First-principles data

Task: estimate the DFT-r2SCAN result for Sr5SnS6 in C2/m.
Answer: r2SCAN gap without SOC 2.35 eV

Q: What does r2SCAN+rVV10 shifted to the HSE06 gap give for C12H18N2O2 in P21/c, #14?
A: The refractive index for 589 nm light polarised at an angle of 39° to the a-axis is 1.61, the index of refraction at 589 nm for light polarized 31° from the c-axis is 1.69 and the n_b(589 nm) is 1.79.

Task: estimate the DFT-r2SCAN result for AgSr8 in I4/mmm, #139.
Answer: real part of the dielectric function at 633 nm -8.2 and imaginary dielectric function ε_2(633 nm) 5.2

In experiments on CoFe3 (phase not stated), the saturation magnetisation is 2.504 T (298 K).
Q: What does DFT-r2SCAN give for CoFe3 in C2/m, #12?
A: The volume magnetization μ_0M is 2.49 T and the Fermi-level spin polarization is -28 %.

Task: estimate the DFT-r2SCAN result for Al3Cu2 in P-3m1, #164.
Answer: ⟨q_Bader⟩(Cu) -2.23 e and ⟨q_Bader⟩(Al) 1.49 e

Task: estimate the DFT-r2SCAN result for Sr5Ag2 in C2/c.
Answer: atomic volume 41 Å³ per atom

Q: What does DFT-r2SCAN give for Au4Pd2Ba3 in C2/m, #12 (remark: metallic, and in good metals electrons carry most of the heat)?
A: The ratio of bulk modulus to shear modulus is 2.95, the P-wave velocity V_P is 2.88 km s⁻¹, the S-wave velocity V_S is 1.39 km s⁻¹, the mean sound velocity v_m is 1.57 km s⁻¹, the Debye temp. is 154 K and the κ_min is 0.34 W/(m·K).

Task: estimate the r2SCAN+rVV10 result for Na4ZnAs2 in R-3m.
Answer: ΔH_f -0.5 eV atom⁻¹